First-principles data

Cu3Pd3V2 (C222, no. 21) by DFT-HSE06 (remark: not the ground state; doubtful: the cell and its end members may not have kept one structure) → energy of mixing from VPd3 and VCu3 in the I4/mmm structure -198.6 meV/atom
Cu5PdV2 (C222, no. 21) by DFT-PBEsol (remark: not the ground state; doubtful: the cell and its end members may not have kept one structure) → energy of mixing from VPd3 and VCu3 in the I4/mmm structure 18.14 meV/atom